Computed values

## Ti10TaNbSb4 in I-42m, tetragonal
DFT-r2SCAN results
density ρ: 7.242 g/cc
mean nearest-neighbour distance: 2.672 Å
a: 7.373 Å
lattice constant c: 10.46 Å
average distance between Ta and its 14 nearest neighbours: 3.024 Å
average distance between Nb and its 14 nearest neighbours: 3.025 Å

## ordered Hf2.5Zr0.5Co in Cm, monoclinic
DFT-r2SCAN results
density ρ: 11.91 g/cc
mean nearest-neighbour distance: 2.557 Å
a: 10.77 Å
lattice parameter b: 3.211 Å
lattice constant c: 8.885 Å
conventional unit-cell parameter β: 90.38 degrees

## Ba5As2P in Ama2, orthorhombic
DFT-r2SCAN results
density ρ: 4.836 g/cc
mean nearest-neighbour distance: 3.298 Å
a: 7.734 Å
lattice parameter b: 9.421 Å
lattice constant c: 16.35 Å
average distance between As and its 7 nearest neighbours: 3.405 Å

## PbGe5Se6 in P-62m, hexagonal
DFT-r2SCAN results
density ρ: 6.056 g/cc
mean nearest-neighbour distance: 2.759 Å
a: 6.804 Å
lattice constant c: 7.142 Å
average distance between Pb and its 6 nearest neighbours: 3.030 Å
average distance between Ge and its 6 nearest neighbours: 2.861 Å

## CsKAs2F8 in C2, monoclinic
DFT-r2SCAN results
density ρ: 3.496 g/cc
mean nearest-neighbour distance: 2.010 Å
a: 12.31 Å
lattice parameter b: 4.574 Å
lattice constant c: 8.221 Å
conventional unit-cell parameter β: 103.5 degrees

## Nb2V3W3 in Cmmm
DFT-r2SCAN results
density ρ: 11.97 g/cc
mean nearest-neighbour distance: 2.680 Å
a: 8.710 Å
lattice parameter b: 9.007 Å
lattice constant c: 3.148 Å
average distance between V and its 8 nearest neighbours: 2.714 Å

## CoRhAs2P2 in Pc, monoclinic
DFT-HSE06 results
density ρ: 6.950 g/cc
mean nearest-neighbour distance: 2.268 Å
a: 5.805 Å
lattice parameter b: 5.801 Å
lattice constant c: 5.840 Å
conventional unit-cell parameter β: 114.8 degrees

## Ta4Cr3WN4 in I4mm, tetragonal
DFT-r2SCAN results
density ρ: 13.61 g/cc
mean nearest-neighbour distance: 2.123 Å
a: 4.269 Å
lattice constant c: 14.99 Å
mean shortest distance from Cr to any other atom: 2.080 Å
mean shortest distance from W to any other atom: 2.183 Å

## CdHgZn6Te7Se in Cm
DFT-r2SCAN results
density ρ: 5.917 g/cc
mean nearest-neighbour distance: 2.629 Å
a: 29.76 Å
lattice parameter b: 4.349 Å
lattice constant c: 7.519 Å
conventional unit-cell parameter β: 104.6 degrees

## Ga2Sc3AlN4P2 in Cm, monoclinic
DFT-r2SCAN results
density ρ: 3.675 g/cc
mean nearest-neighbour distance: 2.051 Å
a: 19.01 Å
lattice parameter b: 3.589 Å
lattice constant c: 5.557 Å
conventional unit-cell parameter β: 91.97 degrees

## Cs2TlH3F6 in C2/m, monoclinic
DFT-PBEsol results
density ρ: 3.783 g/cc
mean nearest-neighbour distance: 1.587 Å
a: 7.754 Å
lattice parameter b: 13.43 Å
lattice constant c: 5.622 Å
conventional unit-cell parameter β: 118.3 degrees

## FeNi2B2 in C2/m, monoclinic
DFT-PBEsol results
density ρ: 7.598 g/cc
mean nearest-neighbour distance: 1.969 Å
average distance between Fe and its 4 nearest neighbours: 2.033 Å
average distance between Ni and its 4 nearest neighbours: 2.133 Å

## ZnInN in P4/nmm, tetragonal
DFT-r2SCAN results
density ρ: 6.974 g/cc
mean nearest-neighbour distance: 2.184 Å
average distance between Zn and its 5 nearest neighbours: 2.156 Å

## V2Fe5Pt in C222, orthorhombic
DFT-PBEsol results
remark: doubtful
density ρ: 10.14 g/cc
mean nearest-neighbour distance: 2.496 Å
a: 5.059 Å
lattice parameter b: 7.342 Å
lattice constant c: 5.083 Å
average distance between Pt and its 12 nearest neighbours: 2.569 Å

## Sr2ZnP2 in Ibam
DFT-HSE06 results
density ρ: 3.999 g/cc
mean nearest-neighbour distance: 2.728 Å
a: 6.497 Å
lattice parameter b: 12.48 Å
lattice constant c: 6.200 Å
average distance between P and its 2 nearest neighbours: 2.487 Å

## CoRh3Ni4Cu6 in Pm, monoclinic
DFT-PBEsol results
density ρ: 10.02 g/cc
mean nearest-neighbour distance: 2.497 Å
a: 4.412 Å
lattice parameter b: 2.562 Å
lattice constant c: 14.50 Å
conventional unit-cell parameter β: 96.05 degrees

## Nb3AgHg in Fmm2, orthorhombic
DFT-r2SCAN results
density ρ: 10.64 g/cc
mean nearest-neighbour distance: 2.842 Å
average distance between Ag and its 14 nearest neighbours: 3.094 Å
average distance between Hg and its 14 nearest neighbours: 3.103 Å

## TiAl3Cu in Cm
DFT-PBEsol results
density ρ: 4.281 g/cc
mean nearest-neighbour distance: 2.689 Å
a: 8.540 Å
lattice parameter b: 3.854 Å
lattice constant c: 6.173 Å
conventional unit-cell parameter β: 132.7 degrees

## Mn2Co4Au2N in I4/mmm, tetragonal
DFT-PBEsol results
density ρ: 12.09 g/cc
mean nearest-neighbour distance: 2.078 Å
a: 5.309 Å
lattice constant c: 7.348 Å
mean shortest distance from Co to any other atom: 1.922 Å

## Ca2MnFe3C4 in C2
DFT-PBEsol results
density ρ: 5.306 g/cc
mean nearest-neighbour distance: 2.039 Å
a: 5.781 Å
lattice parameter b: 9.162 Å
lattice constant c: 5.052 Å
conventional unit-cell parameter β: 124.9 degrees

## Ca2Nb2SnGe in Cmcm, orthorhombic
DFT-r2SCAN results
density ρ: 5.394 g/cc
mean nearest-neighbour distance: 2.901 Å
a: 5.820 Å
lattice parameter b: 16.61 Å
lattice constant c: 5.827 Å
average distance between Ge and its 9 nearest neighbours: 3.000 Å

## MoRuGe2 in P2_1, monoclinic
DFT-r2SCAN results
density ρ: 9.594 g/cc
mean nearest-neighbour distance: 2.470 Å
a: 4.918 Å
lattice parameter b: 4.882 Å
lattice constant c: 4.936 Å
conventional unit-cell parameter β: 90.42 degrees

## Rb2NbI6 in Fm-3m, cubic
DFT-r2SCAN results
density ρ: 4.478 g/cc
mean nearest-neighbour distance: 3.084 Å
a: 11.50 Å
average distance between Rb and its 12 nearest neighbours: 4.066 Å

## TaMnFe2Co4As4 in Pm, monoclinic
DFT-r2SCAN results
density ρ: 9.321 g/cc
mean nearest-neighbour distance: 2.382 Å
a: 6.168 Å
lattice parameter b: 3.695 Å
lattice constant c: 6.903 Å
conventional unit-cell parameter β: 90.40 degrees

## Mo3W3Ir4Ni2 in Imm2, orthorhombic
DFT-r2SCAN results
density ρ: 16.63 g/cc
mean nearest-neighbour distance: 2.680 Å
a: 2.749 Å
lattice parameter b: 26.25 Å
lattice constant c: 4.776 Å
average distance between Mo and its 12 nearest neighbours: 2.730 Å

## ScAl3Ir2CoNi in Cm, monoclinic
DFT-r2SCAN results
density ρ: 9.692 g/cc
mean nearest-neighbour distance: 2.537 Å
average distance between Sc and its 8 nearest neighbours: 2.635 Å
average distance between Al and its 8 nearest neighbours: 2.587 Å

## HfTi2Te6 in P-31c, trigonal
r2SCAN+D3(BJ) results
density ρ: 6.796 g/cc
mean nearest-neighbour distance: 2.788 Å
a: 6.667 Å
lattice constant c: 13.20 Å
average distance between Te and its 3 nearest neighbours: 2.803 Å

## Cu4HfZrTe6 in Cm, monoclinic
DFT-PBEsol results
density ρ: 7.472 g/cc
mean nearest-neighbour distance: 2.609 Å
a: 20.11 Å
lattice parameter b: 4.007 Å
lattice constant c: 7.188 Å
conventional unit-cell parameter β: 98.25 degrees

## K2LiGaP2 in Ibam
DFT-PBEsol results
density ρ: 2.648 g/cc
mean nearest-neighbour distance: 2.726 Å
a: 6.068 Å
lattice parameter b: 14.64 Å
lattice constant c: 6.121 Å
average distance between Ga and its 4 nearest neighbours: 2.436 Å

## Sc2Pd2Pb in P4/mbm, tetragonal
DFT-r2SCAN results
density ρ: 8.655 g/cc
mean nearest-neighbour distance: 2.824 Å
a: 7.676 Å
lattice constant c: 3.321 Å
average distance between Pb and its 14 nearest neighbours: 3.228 Å

## La2YIn3Se6 in C2/m
DFT-r2SCAN results
density ρ: 5.325 g/cc
mean nearest-neighbour distance: 3.009 Å
a: 7.461 Å
lattice parameter b: 12.91 Å
lattice constant c: 8.065 Å
conventional unit-cell parameter β: 107.9 degrees

## Ba2Sc2O2Te3 in C2/m
DFT-r2SCAN results
density ρ: 5.324 g/cc
mean nearest-neighbour distance: 2.418 Å
a: 14.07 Å
lattice parameter b: 4.241 Å
lattice constant c: 9.553 Å
conventional unit-cell parameter β: 121.5 degrees